Formula & Space group & observed & Theory & E$_{form}$ [eV atom⁻¹] \\
\hline
monoclinic CaBi$_{2}$S$_{3}$O & #8 & - & r²SCAN & -1.16 \\
AlB2-type ZrB2 & P6/mmm & formation enthalpy -320.6 kJ/mol (298 K) & rSCAN & -1.08 \\